tantalum titanium carbide (TaTi₄C₅) (I4/mmm), +0.8% (100) biaxial strain | PET-MAD-S 1.6 (machine-learned potential) | elastic strain energy 2.161 meV per atom | average in-plane stress (σxx + σyy)/2 (tensile > 0) 4.137 GPa
CoFeGeSi (P2₁), +1.5% (001) biaxial strain | PBE | average volume per atom 12.0 Å3/atom